First-principles data

- TiMo (Cmmm): r2SCAN width of the photon-energy range with hyperbolic dispersion 0.00 eV, absorptive part ε2 of the interband dielectric function averaged from 800 to 2500 nm 43
- CuMg2IrO6 (P21/c): r²SCAN+U mean Bader basin volume V_Bader of Cu 9.8 Å^3, mean Bader basin volume V_Bader of Mg 4.8 Å^3, mean Bader basin volume V_Bader of Ir 10.6 Å^3, mean Bader basin volume V_Bader of O 12.3 Å^3
- Ni4Pd3Pt2 (C2/m): r2SCAN shortest Ni–Pd distance 2.58 angstrom, shortest Ni–Pt distance 2.59 angstrom
- Ag3Fe2Br8 (C2/m): r²SCAN+U+rVV10 average Bader charge of Ag 0.57 e, average Bader charge of Fe 1.26 e, average Bader charge of Br -0.53 e
- Na2CaGdF8 (I-4m2): r2SCAN magnetization 0.44 T, spin polarization at the Fermi level 99 %
- La3Mg3Ir2Pd (P-62m): r2SCAN volume 23 Å³ per atom
- LiCu3O2 (Ibam): r2SCAN shortest Cu–O distance 1.87 angstrom, shortest Li–O distance 1.98 angstrom
- LaPoCl (P4/nmm): r²SCAN+rVV10 mean Bader basin volume V_Bader of La 22.2 Å^3, mean Bader basin volume V_Bader of Po 42.5 Å^3, mean Bader basin volume V_Bader of Cl 24.2 Å^3